magnesium- and silicon-codoped wurtzite AlN, with 8.33% and 8.33% of cation sites occupied, respectively, (0001) thin film under -1% biaxial strain, one quasirandom Al₄₀Mg₄Si₄N₄₈ supercell by r²SCAN+rVV10 -> mean Born effective charge of aluminum at right angles to the c axis 2.54 e, average Born effective charge of Al along the c axis 2.68 e, mean Born effective charge of magnesium at right angles to the c axis 1.81 e, average Born effective charge of Mg along the c axis 1.94 e, mean Born effective charge of silicon at right angles to the c axis 3.09 e, average Born effective charge of Si along the c axis 3.22 e